Within HSE06+D3(BJ), SeO2 [P4_2/mbc] (at 4.5 GPa) is found to have an onset of strong absorption (10 per μm) of 5.325 eV, a reflectance at 589 nm of 12.61 %, a refractive index at 589 nm of 2.101, an extinction coefficient at 589 nm of 0.000, a refractive index at 193 nm of 2.976 and an extinction coefficient at 193 nm of 1.114. As measured, SeO2 (P42/mbc) at ambient pressure has a refractive index of 1.76 (at 589 nm). Within BEEF-vdW, Pt5NiGeSi2 [I-4m2] is found to have a formation energy of -0.52 eV per atom.